DFT results

Within r²SCAN+rVV10, Se$_{2}$Si$_{13}$ (space group P$\bar{4}$m2) is found to have an enthalpy of formation of -0.06 eV atom⁻¹.